Calculated properties

trigonal CsCdBiCl₆ (P312, trigonal) by HSE => electron effective mass m* 1.14 m_0
orthorhombic InAlB₂P₄ (Pmm2, orthorhombic) by r²SCAN (remark: doubtful) => electron effective mass m* 0.49 m_0